Calculated properties

Sr3AlSi3 (C2/m) was studied in DFT (r2SCAN), where its plasma frequency ω_p equals 1.43 eV, its root-mean-square Fermi velocity equals 2.93 ×10⁵ m/s, its λ × ρ_0 equals 74.3 ×10⁻¹⁶ Ω m², its minimum unscreened plasma frequency equals 1.13 eV, its ħω_p (max) equals 1.80 eV and its resistivity × MFP along the best axis equals 48.4 ×10⁻¹⁶ Ω m².

Within DFT (r2SCAN), Ti2FeNi (Fm-3m) is found to have a plasma frequency ω_p of 4.44 eV, a root-mean-square Fermi velocity of 3.01 ×10⁵ m/s, a λ × ρ_0 of 8.31 ×10⁻¹⁶ Ω m² and a degree of spin polarization of the current of 32 %.

Within DFT (r2SCAN), Ag3In2Sn (Cmcm) is found to have a plasma frequency ω_p of 6.48 eV, a root-mean-square Fermi velocity of 10.1 ×10⁵ m/s, a λ × ρ_0 of 12.7 ×10⁻¹⁶ Ω m², a minimum unscreened plasma frequency of 6.05 eV, a ħω_p (max) of 6.77 eV and a resistivity × MFP along the best axis of 11.8 ×10⁻¹⁶ Ω m².

Within DFT (r2SCAN), LaCo4Sb12 (Im-3) is found to have a plasma frequency ω_p of 1.84 eV, a root-mean-square Fermi velocity of 2.84 ×10⁵ m/s, a λ × ρ_0 of 45.8 ×10⁻¹⁶ Ω m² and a degree of spin polarization of the current of 100 %.

Sc2Ni2Rh4B (I4/mmm) was studied in DFT (r2SCAN), where its plasma frequency ω_p equals 4.32 eV, its root-mean-square Fermi velocity equals 4.77 ×10⁵ m/s, its λ × ρ_0 equals 13.1 ×10⁻¹⁶ Ω m², its minimum unscreened plasma frequency equals 3.68 eV, its ħω_p (max) equals 4.61 eV and its resistivity × MFP along the best axis equals 11.6 ×10⁻¹⁶ Ω m².

Within r2SCAN+rVV10, Pd2TiTe6 (C2/m) is found to have a plasma frequency ω_p of 2.49 eV, a root-mean-square Fermi velocity of 3.29 ×10⁵ m/s, a λ × ρ_0 of 28.6 ×10⁻¹⁶ Ω m², a minimum unscreened plasma frequency of 2.10 eV, a ħω_p (max) of 2.88 eV and a resistivity × MFP along the best axis of 24.1 ×10⁻¹⁶ Ω m².

Within DFT (r2SCAN), Ca3IrAl3Si2 (P-62m) is found to have a plasma frequency ω_p of 3.65 eV, a root-mean-square Fermi velocity of 3.65 ×10⁵ m/s, a λ × ρ_0 of 16.7 ×10⁻¹⁶ Ω m², a minimum unscreened plasma frequency of 2.75 eV, a ħω_p (max) of 4.03 eV and a resistivity × MFP along the best axis of 14.6 ×10⁻¹⁶ Ω m².

Within DFT (r2SCAN), Sc4Al3Ge (Pmm2) is found to have a plasma frequency ω_p of 3.09 eV, a root-mean-square Fermi velocity of 3.16 ×10⁵ m/s, a λ × ρ_0 of 17.0 ×10⁻¹⁶ Ω m², a minimum unscreened plasma frequency of 2.42 eV, a ħω_p (max) of 4.02 eV and a resistivity × MFP along the best axis of 10.4 ×10⁻¹⁶ Ω m².

Within DFT (r2SCAN), Ca2Ir4GaSi3 (P-4m2) is found to have a plasma frequency ω_p of 4.05 eV, a root-mean-square Fermi velocity of 5.35 ×10⁵ m/s, a λ × ρ_0 of 16.7 ×10⁻¹⁶ Ω m², a minimum unscreened plasma frequency of 3.03 eV, a ħω_p (max) of 4.47 eV and a resistivity × MFP along the best axis of 13.6 ×10⁻¹⁶ Ω m².

RuI2Br (Ama2) was studied in r2SCAN+rVV10, where its plasma frequency ω_p equals 1.05 eV, its root-mean-square Fermi velocity equals 1.71 ×10⁵ m/s, its λ × ρ_0 equals 77.5 ×10⁻¹⁶ Ω m², its minimum unscreened plasma frequency equals 0.91 eV, its ħω_p (max) equals 1.20 eV and its resistivity × MFP along the best axis equals 58.8 ×10⁻¹⁶ Ω m².

Within r2SCAN+rVV10, silver gallium selenide (Pmn21) is found to have a plasma frequency ω_p of 0.52 eV, a root-mean-square Fermi velocity of 3.12 ×10⁵ m/s, a λ × ρ_0 of 689 ×10⁻¹⁶ Ω m², a minimum unscreened plasma frequency of 0.35 eV, a ħω_p (max) of 0.70 eV and a resistivity × MFP along the best axis of 351 ×10⁻¹⁶ Ω m².

VMn5Ga2 (I4/mmm) was studied in DFT (r2SCAN), where its plasma frequency ω_p equals 3.44 eV, its root-mean-square Fermi velocity equals 3.64 ×10⁵ m/s, its λ × ρ_0 equals 18.2 ×10⁻¹⁶ Ω m², its minimum unscreened plasma frequency equals 2.91 eV, its ħω_p (max) equals 3.67 eV and its resistivity × MFP along the best axis equals 17.4 ×10⁻¹⁶ Ω m².

Within DFT (r2SCAN), Rh5Zn (P4/mmm) is found to have a plasma frequency ω_p of 6.35 eV, a root-mean-square Fermi velocity of 4.08 ×10⁵ m/s, a λ × ρ_0 of 5.32 ×10⁻¹⁶ Ω m², a minimum unscreened plasma frequency of 5.17 eV, a ħω_p (max) of 6.86 eV and a resistivity × MFP along the best axis of 4.50 ×10⁻¹⁶ Ω m².

Within DFT (r2SCAN), Sc12AgAl3 (P4/mmm) is found to have a plasma frequency ω_p of 2.21 eV, a root-mean-square Fermi velocity of 2.17 ×10⁵ m/s, a λ × ρ_0 of 24.7 ×10⁻¹⁶ Ω m², a minimum unscreened plasma frequency of 1.81 eV, a ħω_p (max) of 2.38 eV and a resistivity × MFP along the best axis of 21.5 ×10⁻¹⁶ Ω m².

Within DFT (r2SCAN), K2Zn3AlF12 (R-3m) is found to have a plasma frequency ω_p of 0.59 eV, a root-mean-square Fermi velocity of 1.41 ×10⁵ m/s, a λ × ρ_0 of 211 ×10⁻¹⁶ Ω m², a minimum unscreened plasma frequency of 0.09 eV, a ħω_p (max) of 0.72 eV and a resistivity × MFP along the best axis of 142 ×10⁻¹⁶ Ω m².

Within DFT (r2SCAN), Sc5Ga2Sn2 (Cmce) is found to have a plasma frequency ω_p of 1.97 eV, a root-mean-square Fermi velocity of 2.54 ×10⁵ m/s, a λ × ρ_0 of 35.5 ×10⁻¹⁶ Ω m², a minimum unscreened plasma frequency of 1.75 eV, a ħω_p (max) of 2.25 eV and a resistivity × MFP along the best axis of 27.8 ×10⁻¹⁶ Ω m².

Sc6GeSe3S2 (C2/m) was studied in DFT (r2SCAN), where its plasma frequency ω_p equals 3.87 eV, its root-mean-square Fermi velocity equals 5.02 ×10⁵ m/s, its λ × ρ_0 equals 17.3 ×10⁻¹⁶ Ω m², its minimum unscreened plasma frequency equals 3.26 eV, its ħω_p (max) equals 4.16 eV and its resistivity × MFP along the best axis equals 15.2 ×10⁻¹⁶ Ω m².

Within DFT (r2SCAN), Sr3PtIn3 (C2/m) is found to have a plasma frequency ω_p of 3.05 eV, a root-mean-square Fermi velocity of 4.40 ×10⁵ m/s, a λ × ρ_0 of 25.6 ×10⁻¹⁶ Ω m², a minimum unscreened plasma frequency of 1.79 eV, a ħω_p (max) of 4.49 eV and a resistivity × MFP along the best axis of 12.9 ×10⁻¹⁶ Ω m².

SrCaAgAu (Amm2) was studied in DFT (r2SCAN), where its plasma frequency ω_p equals 4.42 eV, its root-mean-square Fermi velocity equals 5.77 ×10⁵ m/s, its λ × ρ_0 equals 16.3 ×10⁻¹⁶ Ω m², its minimum unscreened plasma frequency equals 3.90 eV, its ħω_p (max) equals 5.24 eV and its resistivity × MFP along the best axis equals 12.7 ×10⁻¹⁶ Ω m².

Within DFT (r2SCAN), BaEuGa4O8 (Imm2) is found to have a plasma frequency ω_p of 1.13 eV, a root-mean-square Fermi velocity of 1.47 ×10⁵ m/s, a λ × ρ_0 of 170 ×10⁻¹⁶ Ω m², a minimum unscreened plasma frequency of 1.06 eV, a ħω_p (max) of 1.17 eV and a resistivity × MFP along the best axis of 164 ×10⁻¹⁶ Ω m².

Within DFT (r2SCAN), SrLa3Al2 (Pmc21) is found to have a plasma frequency ω_p of 1.88 eV, a root-mean-square Fermi velocity of 2.20 ×10⁵ m/s, a λ × ρ_0 of 32.0 ×10⁻¹⁶ Ω m², a minimum unscreened plasma frequency of 1.61 eV, a ħω_p (max) of 2.29 eV and a resistivity × MFP along the best axis of 21.3 ×10⁻¹⁶ Ω m².

Within DFT (r2SCAN), CaTiPt2Ga2 (P-3m1) is found to have a plasma frequency ω_p of 4.43 eV, a root-mean-square Fermi velocity of 5.12 ×10⁵ m/s, a λ × ρ_0 of 14.2 ×10⁻¹⁶ Ω m², a minimum unscreened plasma frequency of 3.82 eV, a ħω_p (max) of 4.71 eV and a resistivity × MFP along the best axis of 13.4 ×10⁻¹⁶ Ω m².

Within DFT (r2SCAN), Rh4PdGa3 (P4/mmm) is found to have a plasma frequency ω_p of 3.80 eV, a root-mean-square Fermi velocity of 3.51 ×10⁵ m/s, a λ × ρ_0 of 14.5 ×10⁻¹⁶ Ω m², a minimum unscreened plasma frequency of 3.63 eV, a ħω_p (max) of 3.88 eV and a resistivity × MFP along the best axis of 13.6 ×10⁻¹⁶ Ω m².

KBaBiPoO6 (P21/m) was studied in DFT (r2SCAN), where its plasma frequency ω_p equals 1.33 eV, its root-mean-square Fermi velocity equals 3.10 ×10⁵ m/s, its λ × ρ_0 equals 101 ×10⁻¹⁶ Ω m², its minimum unscreened plasma frequency equals 1.28 eV, its ħω_p (max) equals 1.40 eV and its resistivity × MFP along the best axis equals 86.0 ×10⁻¹⁶ Ω m².

NiPdGe (P-62m) was studied in DFT (r2SCAN), where its plasma frequency ω_p equals 4.02 eV, its root-mean-square Fermi velocity equals 5.61 ×10⁵ m/s, its λ × ρ_0 equals 17.5 ×10⁻¹⁶ Ω m², its minimum unscreened plasma frequency equals 3.84 eV, its ħω_p (max) equals 4.34 eV and its resistivity × MFP along the best axis equals 14.7 ×10⁻¹⁶ Ω m².

FeNi (Pnma) was studied in DFT (r2SCAN), where its plasma frequency ω_p equals 5.77 eV, its root-mean-square Fermi velocity equals 4.29 ×10⁵ m/s, its λ × ρ_0 equals 10.7 ×10⁻¹⁶ Ω m², its minimum unscreened plasma frequency equals 5.54 eV, its ħω_p (max) equals 5.92 eV and its resistivity × MFP along the best axis equals 9.44 ×10⁻¹⁶ Ω m².

La2MgCu4Zn3 (P-4m2) was studied in DFT (r2SCAN), where its plasma frequency ω_p equals 4.43 eV, its root-mean-square Fermi velocity equals 4.50 ×10⁵ m/s, its λ × ρ_0 equals 12.1 ×10⁻¹⁶ Ω m², its minimum unscreened plasma frequency equals 3.82 eV, its ħω_p (max) equals 4.71 eV and its resistivity × MFP along the best axis equals 10.6 ×10⁻¹⁶ Ω m².

TaPd6Au5 (Cmmm) was studied in DFT (r2SCAN), where its plasma frequency ω_p equals 4.22 eV, its root-mean-square Fermi velocity equals 6.29 ×10⁵ m/s, its λ × ρ_0 equals 18.7 ×10⁻¹⁶ Ω m², its minimum unscreened plasma frequency equals 3.88 eV, its ħω_p (max) equals 4.81 eV and its resistivity × MFP along the best axis equals 15.1 ×10⁻¹⁶ Ω m².

Within DFT (r2SCAN), NiIr3Ga4 (I4/mmm) is found to have a plasma frequency ω_p of 5.79 eV, a root-mean-square Fermi velocity of 8.03 ×10⁵ m/s, a λ × ρ_0 of 12.9 ×10⁻¹⁶ Ω m², a minimum unscreened plasma frequency of 4.83 eV, a ħω_p (max) of 7.34 eV and a resistivity × MFP along the best axis of 8.04 ×10⁻¹⁶ Ω m².

Within r2SCAN+rVV10, Mn2VSe6 (C2/m) is found to have a plasma frequency ω_p of 1.95 eV, a root-mean-square Fermi velocity of 3.07 ×10⁵ m/s, a λ × ρ_0 of 43.1 ×10⁻¹⁶ Ω m², a minimum unscreened plasma frequency of 1.15 eV, a ħω_p (max) of 2.31 eV and a resistivity × MFP along the best axis of 30.4 ×10⁻¹⁶ Ω m².

Within DFT (r2SCAN), Hf2AuGa2 (P4/mbm) is found to have a plasma frequency ω_p of 2.72 eV, a root-mean-square Fermi velocity of 4.61 ×10⁵ m/s, a λ × ρ_0 of 31.3 ×10⁻¹⁶ Ω m², a minimum unscreened plasma frequency of 1.94 eV, a ħω_p (max) of 3.83 eV and a resistivity × MFP along the best axis of 15.8 ×10⁻¹⁶ Ω m².

Sn4Bi2P (R-3m) was studied in r2SCAN+rVV10, where its plasma frequency ω_p equals 5.09 eV, its root-mean-square Fermi velocity equals 9.01 ×10⁵ m/s, its λ × ρ_0 equals 18.3 ×10⁻¹⁶ Ω m², its minimum unscreened plasma frequency equals 3.87 eV, its ħω_p (max) equals 5.60 eV and its resistivity × MFP along the best axis equals 15.4 ×10⁻¹⁶ Ω m².